Computed values

We ran RPBE molecular dynamics on a lattice B atom given an initial recoil energy in boron nitride [F-43m, No. 216] (PKA bonded to 4 N, 184-atom supercell, T = 0 K, recoil about 3° off [111] and 3° from the direction to a bonded neighbor, impact parameter 0.1 Å with the N atom 1.6 Å ahead) (remark: not checked against measurements) and found that its threshold displacement energy for any permanent damage is 34.2 eV.